According to N12, CaTiF₅ [#15] has a formation energy of -3.6 eV/atom.